DFT results

RbK3Na2As2 (P3m1); HLE16; mean electron effective mass: 0.24 electron masses